DFT results

- thenardite (sodium sulphate): PBEsol (remark: doubtful) hole effective mass (harmonic mean over directions) 4.359 m0
- WO3 (Pm-3m), -3% uniaxial strain along [110]: PBEsol (remark: doubtful) hole effective mass (harmonic mean over directions) 1.683 m0